Simulation summary

Formula	Functional	Remark	Adatom adsorption energy, E_ads = E(slab+atom) − E(slab) − E(atom) [eV]
a single F adatom on Al(110)	r²SCAN+rVV10	not checked against measurements	-5.553
Zn/Cu(111) (single adatom)	PBEsol	the same calculation in r2SCAN+rVV10 missed its lab check on metal adatoms	-1.413